Compound  Case  Method  Remark  ¹⁷O C_Q [MHz]
underdense amorphous InGaZnO4 of density 5.24 g/cm³  O atom (bonded to 1 In and 2 Ga; 3.10 Å from the defect) at interstitial H (charge -1; as H on metal; nearest metals In at 1.7 Å, Ga at 3.1 Å, Ga at 3.5 Å, Zn at 3.7 Å and Ga at 3.7 Å)  LAK on r²SCAN geometries  such values missed their lab check; a learned potential made the glass; usually not the lowest form at this charge  6.16